Calculated properties

- bilayer with MgCl$_{2}$ on top of WSeTe: r2SCAN+rVV10 with HSE06 band edges CBO (MgCl$_{2}$ relative to WSeTe) 1.34 eV
- bilayer with WTe$_{2}$ on top of W$_{0.5}$Mo$_{0.5}$Se$_{2}$: r2SCAN+rVV10 with HSE06 band edges CBO (WTe2 relative to W0.5Mo0.5Se2) 0.0794 eV
- bilayer with SnSe$_{2}$ on top of PtSeS: r2SCAN+rVV10 with HSE06 band edges CBO (SnSe$_{2}$ relative to PtSeS) -0.526 eV
- bilayer with ZrNBr on top of In2Se3-tet: r2SCAN+rVV10 with HSE06 band edges CBO (ZrNBr relative to In$_{2}$Se$_{3}$-tet) -0.443 eV
- bilayer with YOI on top of GeI$_{2}$: r2SCAN+rVV10 with HSE06 band edges CBO (YOI relative to GeI$_{2}$) 1.18 eV
- bilayer with BN on top of ZnPS$_{3}$: r2SCAN+rVV10 with HSE06 band edges CBO (BN relative to ZnPS$_{3}$) 2.27 eV
- bilayer with CaFI on top of WSe$_{2}$: r2SCAN+rVV10 with HSE06 band edges CBO (CaFI relative to WSe$_{2}$) 1.73 eV
- Mo0.25W0.75Te2 on MoSi2N4: r2SCAN+rVV10 with HSE06 band edges CBO (Mo$_{0.25}$W$_{0.75}$Te$_{2}$ relative to MoSi$_{2}$N$_{4}$) 0.0453 eV